Simulation summary

1. gaseous MoO(OSi(OSiH3)3)(OH)Br2: ωB97X-D3(BJ) dipole moment μ 2.65 D
2. a-InGaZnO4 at a low density of 4.75 g/cm³, Ga atom (bonded to 4 O at 1.81 to 1.87 Å), quenched, defect-free, sample ID 2: r²SCAN (remark: such values missed their lab check; a learned potential made the glass) ⁷¹Ga quadrupole coupling C_Q (eQV_zz/h) 15.4 MHz, EFG asymmetry parameter η 0.37
3. 4H-SiC(0001), with one H on each top Si atom, after adsorbing 4.1 HF per nm², 0.98 nm² surface cell: HSE06//r2SCAN+rVV10 (remark: a rebuilt layer, which a real surface needn't reach; on the hexagonally stacked one of this polytype's two terraces; r2SCAN+rVV10 missed its lab check on level shifts) vacuum-referenced VBM of the slab's upper half -7.19 eV, LUMO level of the upper half of the slab relative to vacuum -3.58 eV
4. the gas-phase dissociation SnEtCl → SnCl + C2H5: r2SCAN-D4//ωB97X-D3(BJ) (remark: not checked against measurements) dissociation energy at 0 K 1.94 eV